DFT results

[DFT (r2SCAN)] rhombohedral Ba2O8P2Sr [#166]: K/μ = 2.13, longitudinal wave velocity = 5.22 km s⁻¹, vt = 2.80 km s⁻¹, average acoustic velocity = 3.13 km s⁻¹, Debye temperature θD = 385 K, theoretical minimum κL = 1.0 W/m·K
[r2SCAN+rVV10] tetragonal La4Sb3Te [#139] (remark: metallic, and in good metals electrons carry most of the heat): K/μ = 1.76, longitudinal wave velocity = 4.06 km s⁻¹, vt = 2.31 km s⁻¹, average acoustic velocity = 2.56 km s⁻¹, Debye temperature θD = 235 K, theoretical minimum κL = 0.46 W/m·K